Calculated properties

Ge on Si's site next to N on O's site in α-quartz SiO2 in P3221 (charge +1, spin 1, about C1 symmetry, nucleus: O with 2 Si at 1.58 to 1.64 Å, 2.67 Å from the atom with the most spin) was studied in PBEsol on HSE06 geometries, where its isotropic ¹⁷O hyperfine coupling a equals 0.16 MHz, its axial ¹⁷O hyperfine coupling b (A∥ = a + 2b) equals -3.68 MHz, its quadrupole coupling eQVzz/h of ¹⁷O equals -4.88 MHz and its net spin on the atom (in its Voronoi cell) equals 0.047 electrons.